[HSE06] monoclinic hafnia, Au-on-Hf substitution (Au_Hf), net spin 1 μB at charge -2 and 0 μB at charge -3 (remark: it has rearranged away from the named sites; such energies were too low in their lab check): vertical emission energy for radiative electron capture at charge state -2 = 0.50 eV, vertical electron photoionization energy of the defect in charge state -3 = 4.27 eV